Computed values

amorphous InGaZnO4 (cooled at 3 K/ps), O atom (bonded to 2 In and 1 Ga; 3.42 Å from the defect) at an O vacancy (charge 0; the missing O was bonded to 1 In and 2 Ga; nearest metals Ga at 1.5 Å, Ga at 1.7 Å, In at 2.4 Å, In at 3.2 Å and Ga at 3.6 Å) by DFT (r2SCAN) (remark: not checked against measurements; a learned potential made the glass; with the core hole its sign may differ) => initial-state chemical shift of the O 1s binding energy from its mean in the defect-free film -0.30 eV, initial-state oxygen 1s core-electron binding energy minus that of the same atom without the defect 0.11 eV